DFT results

Compound & Case & Theory & Remark & Interatomic distance R(Mo-Si) of the newly created bond in the first product [Å] & Mayer bond order of the first product's new molybdenum–silicon bond & q_Hirshfeld(Mo) in product 1 [e] \\
\hline
gas-phase silylation MoCp(CO)2(NO) + SiH4 → Mo(SiH3)(CO)2(NO) + CpH & - & ωB97X-D3(BJ) & an atom bridges the metal and another atom in the product & 2.42 & 0.96 & 0.34 \\
the gas-phase reaction MoOCl4 + Si(OH)3(Si(OH)3) → MoO(Si(OH)3)Cl3 + SiCl(OH)3 & second reactant: a molecular model of an oxygen vacancy, which is an Si-Si bond; surface modeled: silica & ωB97X-D3(BJ) & a species has a lower, rearranged form & 2.60 & 0.75 & 0.68 \\